HSE06 predicts that a sheet of Mo2S2SeTe (+0.8% biaxial strain in its plane) has an absorptance of the freestanding film at 589 nm of 4.067 % and an absorptance of the freestanding film at 193 nm of 15.26 %.